Relaxed structures from a DFT study of interstitial H at the In core of the perfect 60° dislocation in InP (F-43m)

They can include metastable forms and reference structures, such as a clean host or a free molecule. Learned potentials proposed many of the starting structures, and made any amorphous part.

The defect in the dipole's cell (HIn288P288, charge -1), relaxed in r2SCAN:
577
Lattice="19.6787 -20.5315 -0.9592 23.5939 20.5315 0.4259 0 0 16.707" pbc="T T T"
P 23.9 -3.849 -0.064
In 19.041 -2.975 -0.069
In 26.3 -2.969 -0.053
P 16.703 -3.884 0.039
P 31.591 -3.534 0.035
P 21.698 -7.26 0.124
P 29.089 -7.178 0.126
In 24.1 -6.406 0.089
P 21.528 -17.526 0.219
In 23.983 -16.654 0.209
P 24.14 -14.086 0.227
In 26.585 -13.252 0.229
P 26.641 -10.665 0.189
In 21.766 -9.819 0.201
In 29.075 -9.792 0.21
In 16.9 -6.422 0.209
In 31.512 -6.184 0.174
P 11.424 -0.633 0.238
In 16.796 -16.681 0.274
P 16.943 -14.128 0.344
In 19.335 -13.244 0.267
P 19.369 -10.688 0.265
In 14.616 -9.852 0.404
P 14.546 -7.322 0.413
In 34.249 -2.811 0.408
P 12.24 -10.713 0.544
In 12.062 -3.087 0.454
In 9.823 -6.62 0.647
P 42.189 -0.46 0.598
P 35.118 -0.392 0.638
In 37.543 0.431 0.579
P 7.409 -7.332 0.776
P 9.803 -4.13 0.802
P 38 2.958 0.777
In 5.367 -2.932 0.938
In 35.848 7.301 0.899
In 33.431 4.091 0.957
P 33.432 6.595 1.024
P 6.057 -0.448 1.147
In 1.356 0.471 1.116
P 31.069 3.25 1.142
In 31.013 10.681 1.121
In 8.584 0.386 1.166
In 31.581 0.764 1.216
P 9.219 2.901 1.196
In 28.657 7.361 1.22
P 28.612 9.887 1.236
In 11.797 3.608 1.277
P 11.773 6.256 1.254
P 26.304 6.431 1.328
In 14.187 7.211 1.319
P 14.206 9.829 1.254
In 16.646 10.668 1.33
In 23.885 10.688 1.321
P 16.728 13.251 1.33
In 26.348 14.153 1.311
P 16.852 2.956 1.443
In 26.444 3.885 1.381
P 19.113 6.388 1.387
In 21.519 7.247 1.379
P 21.485 9.81 1.35
P 23.955 13.247 1.356
In 19.181 14.079 1.375
P 26.555 16.702 1.403
P 14.917 -0.558 1.463
P 24.099 2.964 1.486
In 19.261 3.822 1.476
P 19.484 16.634 1.495
In 21.925 17.553 1.463
In 17.256 0.404 1.629
P 22.151 -0.458 1.725
P 29.375 -0.375 1.66
In 24.519 0.43 1.719
P 20.266 -3.851 2.04
P 27.683 -3.785 2.045
In 22.644 -2.984 1.998
In 15.492 -3.008 2.107
In 30.126 -2.835 2.062
P 25.371 -7.237 2.184
In 20.476 -6.401 2.206
In 27.792 -6.357 2.196
In 20.353 -16.658 2.309
P 20.521 -14.099 2.349
In 22.937 -13.229 2.314
P 22.988 -10.664 2.289
P 30.275 -10.716 2.312
In 25.409 -9.81 2.269
P 18.1 -7.281 2.298
P 32.725 -7.147 2.285
P 17.936 -17.565 2.354
In 15.787 -13.248 2.443
In 18.177 -9.829 2.358
In 35.198 -6.378 2.45
P 15.798 -10.707 2.48
In 13.355 -6.486 2.514
P 13.216 -3.965 2.522
P 35.401 -3.805 2.5
In 11.041 -9.918 2.649
In 37.918 -2.975 2.574
P 11.01 -7.408 2.718
P 38.603 -0.481 2.688
In 41.045 0.434 2.685
In 33.93 0.622 2.716
In 6.286 -6.444 2.884
In 8.78 -3.176 2.92
In 36.901 3.892 2.877
P 6.38 -3.909 3.006
P 34.52 3.113 3.01
P 36.999 6.428 2.97
In 32.243 7.368 3.134
P 2.482 -0.426 3.197
In 4.943 0.466 3.231
P 32.211 9.884 3.196
P 9.53 -0.734 3.285
P 5.489 2.999 3.255
In 7.996 3.801 3.279
In 29.925 4.02 3.252
P 8.106 6.387 3.281
P 29.857 6.544 3.29
In 10.569 7.194 3.328
In 27.443 10.727 3.336
In 13 10.76 3.323
In 13.556 0.256 3.427
P 13.137 2.841 3.387
P 15.448 6.372 3.424
In 25.112 7.279 3.418
P 17.861 9.807 3.423
P 25.065 9.83 3.406
In 20.284 10.659 3.441
P 27.48 13.266 3.388
P 27.636 3.019 3.476
In 15.551 3.783 3.499
P 22.73 6.396 3.473
In 17.872 7.231 3.465
P 20.368 13.223 3.462
In 22.786 14.108 3.452
P 23.045 16.662 3.543
In 25.458 17.593 3.509
P 20.509 2.969 3.585
In 22.893 3.841 3.559
In 28.151 0.519 3.716
P 18.532 -0.456 3.759
P 25.805 -0.446 3.818
In 20.904 0.426 3.773
P 23.932 -3.836 4.102
In 19.033 -2.974 4.102
In 26.346 -2.967 4.095
P 16.697 -3.886 4.213
P 31.579 -3.552 4.23
P 21.708 -7.253 4.298
P 29.088 -7.178 4.301
In 24.112 -6.396 4.259
In 31.514 -6.199 4.35
P 21.523 -17.526 4.39
In 16.791 -16.684 4.449
In 23.979 -16.653 4.382
P 24.138 -14.086 4.401
In 26.584 -13.251 4.404
In 19.336 -13.243 4.443
P 19.374 -10.686 4.441
P 26.641 -10.664 4.364
In 21.772 -9.814 4.376
In 29.075 -9.79 4.386
In 16.896 -6.424 4.384
P 11.425 -0.634 4.417
P 16.942 -14.129 4.521
In 14.612 -9.857 4.579
P 14.543 -7.326 4.589
In 12.062 -3.088 4.633
In 34.211 -2.861 4.576
P 12.236 -10.723 4.72
In 9.823 -6.621 4.825
P 42.184 -0.47 4.754
P 34.974 -0.382 4.808
In 37.454 0.437 4.758
P 7.408 -7.335 4.954
P 9.804 -4.132 4.98
P 37.987 2.956 4.952
In 5.375 -2.931 5.115
In 33.448 4.04 5.126
In 35.845 7.29 5.073
P 33.434 6.554 5.198
P 6.059 -0.446 5.324
In 8.586 0.387 5.343
In 1.351 0.471 5.282
P 31.083 3.201 5.342
In 31.011 10.678 5.301
P 9.219 2.902 5.371
P 11.773 6.259 5.429
In 28.663 7.34 5.388
P 14.204 9.834 5.427
P 28.614 9.87 5.41
In 11.797 3.61 5.453
P 26.307 6.419 5.501
In 14.186 7.216 5.494
P 21.485 9.807 5.528
In 16.642 10.676 5.502
In 23.884 10.687 5.5
P 23.954 13.244 5.533
P 16.724 13.259 5.5
In 19.172 14.095 5.546
In 26.347 14.153 5.487
P 14.917 -0.559 5.64
P 16.851 2.955 5.619
In 26.454 3.872 5.564
P 19.11 6.389 5.564
In 21.517 7.245 5.558
P 19.41 16.655 5.613
P 26.567 16.7 5.581
In 21.87 17.549 5.619
P 24.105 2.962 5.656
In 19.259 3.823 5.653
In 17.255 0.403 5.804
P 22.164 -0.456 5.885
P 29.324 -0.407 5.884
In 24.538 0.428 5.864
P 20.26 -3.851 6.206
P 27.671 -3.794 6.224
In 22.637 -2.985 6.151
In 31.443 0.846 6.195
In 15.493 -3.009 6.285
In 30.119 -2.872 6.25
In 25.408 -9.814 6.445
P 25.367 -7.24 6.36
In 20.475 -6.401 6.377
In 27.788 -6.367 6.369
P 17.936 -17.564 6.527
In 20.354 -16.657 6.483
P 20.521 -14.099 6.525
In 22.937 -13.23 6.49
P 22.987 -10.665 6.466
P 30.274 -10.718 6.487
In 18.178 -9.828 6.532
P 18.099 -7.281 6.471
P 32.722 -7.152 6.468
In 15.791 -13.243 6.62
In 35.196 -6.382 6.622
P 15.798 -10.703 6.656
In 13.354 -6.488 6.691
P 13.217 -3.966 6.699
P 35.39 -3.807 6.681
In 37.913 -2.981 6.738
In 11.04 -9.921 6.825
P 38.61 -0.486 6.821
In 41.053 0.435 6.833
P 11.009 -7.411 6.895
In 34.068 0.666 6.988
In 6.286 -6.444 7.06
In 8.782 -3.177 7.098
In 36.93 3.909 7.06
P 6.382 -3.909 7.185
P 34.542 3.155 7.215
P 37.002 6.439 7.151
In 32.251 7.355 7.305
P 2.473 -0.425 7.368
In 4.937 0.466 7.405
P 5.486 2.998 7.428
P 32.212 9.873 7.37
P 9.532 -0.735 7.461
In 7.994 3.8 7.454
In 29.937 4.028 7.465
P 8.105 6.386 7.456
P 29.86 6.544 7.471
In 10.569 7.191 7.504
In 27.442 10.726 7.504
In 12.999 10.755 7.499
In 13.557 0.255 7.603
P 13.137 2.84 7.563
P 15.448 6.371 7.598
P 22.731 6.391 7.648
In 17.871 7.234 7.641
In 25.114 7.271 7.593
P 17.858 9.812 7.596
P 25.065 9.824 7.58
In 20.281 10.662 7.613
P 20.365 13.228 7.629
P 27.481 13.264 7.561
In 22.783 14.111 7.625
P 27.643 3.01 7.658
In 15.551 3.782 7.675
In 22.896 3.835 7.733
P 23.033 16.666 7.689
In 25.45 17.595 7.671
P 20.512 2.966 7.757
P 18.535 -0.459 7.931
In 20.909 0.422 7.938
In 28.08 0.498 7.944
P 25.749 -0.461 7.996
In 26.275 -2.986 8.241
P 23.88 -3.855 8.263
In 19.04 -2.976 8.279
In 24.096 -6.411 8.431
P 16.702 -3.886 8.39
P 31.555 -3.556 8.428
P 26.637 -10.67 8.541
P 21.694 -7.262 8.472
P 29.081 -7.188 8.478
In 31.505 -6.208 8.528
P 21.523 -17.527 8.565
In 16.805 -16.679 8.63
In 23.979 -16.655 8.558
P 24.137 -14.088 8.577
In 26.582 -13.256 8.58
In 19.337 -13.244 8.62
P 19.368 -10.688 8.616
In 21.765 -9.82 8.551
In 29.073 -9.802 8.563
In 16.897 -6.425 8.56
P 11.426 -0.634 8.594
P 16.945 -14.126 8.697
In 14.61 -9.858 8.757
P 14.543 -7.327 8.766
In 12.064 -3.088 8.81
In 34.203 -2.852 8.75
P 12.234 -10.725 8.898
P 42.171 -0.457 8.924
In 37.579 0.435 8.935
In 9.823 -6.622 9.002
P 35.134 -0.44 8.982
P 7.409 -7.337 9.13
P 38.005 2.964 9.136
P 9.806 -4.133 9.158
In 5.367 -2.931 9.289
In 33.405 4.036 9.332
In 35.838 7.286 9.256
P 33.425 6.551 9.381
P 6.056 -0.447 9.496
In 8.583 0.385 9.517
In 1.345 0.471 9.456
P 9.218 2.9 9.546
P 31.066 3.135 9.548
In 31.013 10.676 9.474
In 11.797 3.607 9.629
P 11.773 6.255 9.604
In 28.651 7.356 9.56
P 14.207 9.826 9.6
P 28.61 9.882 9.58
P 19.112 6.386 9.736
P 26.305 6.412 9.677
In 14.187 7.209 9.67
In 21.518 7.245 9.732
P 21.484 9.809 9.701
In 16.643 10.675 9.678
In 23.884 10.687 9.672
P 23.954 13.246 9.704
P 16.721 13.263 9.679
In 19.176 14.084 9.72
In 26.347 14.154 9.659
P 19.454 16.645 9.75
P 14.92 -0.559 9.816
P 16.852 2.954 9.794
P 24.103 2.961 9.834
In 19.261 3.82 9.827
In 26.458 3.862 9.752
P 26.555 16.703 9.75
In 21.905 17.555 9.782
In 17.259 0.402 9.979
In 24.506 0.426 10.05
P 22.142 -0.465 10.063
P 29.294 -0.386 10.079
In 22.64 -2.99 10.341
In 29.912 -2.881 10.31
P 20.262 -3.855 10.388
P 27.538 -3.837 10.366
In 31.514 0.726 10.368
P 25.338 -7.262 10.535
In 27.754 -6.403 10.535
In 15.497 -3.009 10.461
P 22.975 -10.675 10.642
In 25.394 -9.832 10.621
P 18.097 -7.282 10.649
P 32.731 -7.166 10.638
In 20.473 -6.405 10.556
P 17.945 -17.56 10.71
In 20.361 -16.659 10.661
P 20.518 -14.102 10.703
In 22.933 -13.238 10.667
P 30.272 -10.726 10.666
In 18.176 -9.829 10.709
In 15.79 -13.245 10.797
P 15.797 -10.705 10.833
In 35.211 -6.407 10.825
P 35.47 -3.82 10.817
In 13.356 -6.487 10.868
P 13.22 -3.966 10.877
In 38.027 -2.979 10.877
In 11.042 -9.919 11.004
P 38.631 -0.471 11.047
In 41.072 0.44 11.029
P 11.011 -7.409 11.072
In 34.155 0.636 11.089
In 6.285 -6.443 11.234
In 36.916 3.906 11.24
In 8.778 -3.176 11.273
P 37 6.437 11.328
P 6.378 -3.907 11.358
P 34.53 3.143 11.395
P 2.474 -0.426 11.539
In 32.241 7.362 11.486
P 32.212 9.88 11.547
P 9.53 -0.733 11.637
In 4.937 0.465 11.578
P 5.486 2.997 11.604
In 7.994 3.796 11.63
In 29.929 4.061 11.626
P 8.104 6.381 11.633
P 29.844 6.573 11.637
P 13.137 2.84 11.74
In 10.569 7.185 11.68
In 13.004 10.736 11.673
In 27.44 10.731 11.679
P 27.478 13.27 11.736
In 13.558 0.255 11.78
P 27.648 2.994 11.838
P 15.449 6.37 11.776
P 22.73 6.392 11.823
In 17.874 7.228 11.815
In 25.113 7.274 11.767
P 17.863 9.806 11.768
P 25.064 9.828 11.754
In 20.285 10.661 11.79
P 20.371 13.228 11.805
In 22.789 14.112 11.799
P 20.51 2.966 11.935
In 15.552 3.78 11.852
In 22.894 3.835 11.911
P 23.031 16.669 11.87
In 25.451 17.594 11.851
P 18.531 -0.46 12.11
In 20.904 0.422 12.122
P 25.707 -0.472 12.177
In 28.04 0.462 12.153
P 23.893 -3.857 12.459
P 31.043 -3.758 12.527
H 32.347 -3.19 12.462
In 19.04 -2.977 12.459
In 26.293 -2.981 12.465
In 24.096 -6.413 12.617
P 16.702 -3.887 12.569
P 21.526 -17.529 12.745
In 23.98 -16.661 12.736
P 26.615 -10.692 12.719
In 21.766 -9.82 12.731
In 29.045 -9.841 12.741
P 21.693 -7.262 12.652
P 29.016 -7.243 12.657
In 16.898 -6.425 12.739
In 31.443 -6.359 12.7
In 16.82 -16.664 12.812
P 24.13 -14.097 12.756
In 26.574 -13.273 12.758
In 19.341 -13.239 12.798
P 19.369 -10.685 12.794
P 11.425 -0.633 12.769
P 16.949 -14.116 12.876
In 14.612 -9.857 12.935
P 14.544 -7.327 12.943
In 12.063 -3.087 12.986
In 35.09 -2.659 13.007
P 12.237 -10.723 13.075
P 42.197 -0.466 13.106
In 9.824 -6.619 13.178
In 37.57 0.493 13.154
P 7.408 -7.33 13.305
P 9.804 -4.13 13.334
P 35.094 -0.196 13.296
P 38.02 3.001 13.318
In 35.84 7.289 13.435
In 5.367 -2.931 13.466
In 33.399 4.043 13.519
In 1.361 0.468 13.635
In 31.529 0.695 13.632
P 33.428 6.559 13.555
In 31.011 10.683 13.65
P 6.053 -0.446 13.675
In 8.581 0.385 13.694
P 9.217 2.901 13.724
P 31.036 3.225 13.711
In 28.648 7.367 13.739
In 11.796 3.606 13.806
P 11.772 6.255 13.783
In 14.186 7.207 13.849
P 14.206 9.826 13.783
P 28.608 9.892 13.757
In 23.886 10.69 13.849
In 26.347 14.154 13.839
In 26.454 3.869 13.91
P 19.113 6.387 13.915
P 26.303 6.419 13.852
In 21.52 7.245 13.909
P 21.486 9.809 13.879
In 16.649 10.652 13.855
P 16.751 13.238 13.853
P 23.952 13.249 13.883
In 19.196 14.093 13.899
P 26.555 16.703 13.93
P 14.92 -0.558 13.994
P 16.853 2.955 13.973
P 24.101 2.963 14.012
In 19.262 3.821 14.006
P 19.443 16.655 13.964
In 21.902 17.552 13.969
P 22.137 -0.465 14.247
In 17.259 0.403 14.159
In 24.5 0.427 14.244
P 29.297 -0.352 14.274
In 22.64 -2.989 14.527
P 20.262 -3.856 14.569
P 27.601 -3.812 14.601
In 15.496 -3.008 14.639
P 25.349 -7.253 14.718
In 20.473 -6.406 14.736
In 27.766 -6.382 14.742
In 29.983 -2.796 14.695
In 20.366 -16.657 14.842
In 22.936 -13.235 14.846
P 22.979 -10.671 14.821
P 30.273 -10.724 14.843
In 25.399 -9.824 14.803
P 18.097 -7.285 14.828
P 32.728 -7.155 14.823
P 17.953 -17.559 14.888
P 20.522 -14.1 14.881
In 18.173 -9.833 14.888
In 15.779 -13.254 14.976
P 15.794 -10.711 15.011
In 13.357 -6.485 15.045
In 35.221 -6.419 14.965
P 13.219 -3.964 15.053
P 35.559 -3.854 15.143
In 11.042 -9.915 15.179
P 11.012 -7.406 15.248
In 38.074 -2.986 15.163
P 38.677 -0.478 15.209
In 41.099 0.439 15.208
In 6.285 -6.442 15.413
In 8.777 -3.175 15.45
In 36.879 3.878 15.422
P 6.377 -3.907 15.536
In 33.678 0.645 15.513
P 36.99 6.417 15.506
P 34.494 3.101 15.572
P 2.474 -0.425 15.727
In 32.237 7.371 15.655
P 32.212 9.888 15.721
P 9.529 -0.733 15.814
In 4.938 0.465 15.761
P 5.487 2.996 15.784
In 7.995 3.797 15.81
In 29.91 4.073 15.791
P 8.104 6.382 15.812
P 29.839 6.589 15.818
P 13.137 2.84 15.917
In 10.569 7.187 15.86
In 25.114 7.277 15.943
P 25.065 9.83 15.933
In 13.002 10.746 15.858
In 27.443 10.728 15.863
P 27.479 13.268 15.916
In 13.557 0.256 15.957
P 27.63 3.025 16.016
In 15.552 3.781 16.029
P 15.449 6.37 15.954
P 22.732 6.395 16.002
In 17.875 7.228 15.995
P 17.863 9.806 15.954
In 20.285 10.661 15.968
P 20.372 13.228 15.988
In 22.79 14.113 15.982
In 25.451 17.594 16.031
P 20.511 2.968 16.114
In 22.895 3.838 16.089
P 23.032 16.67 16.056
P 18.534 -0.457 16.291
In 20.907 0.424 16.307
In 28.056 0.508 16.3
P 25.725 -0.457 16.364
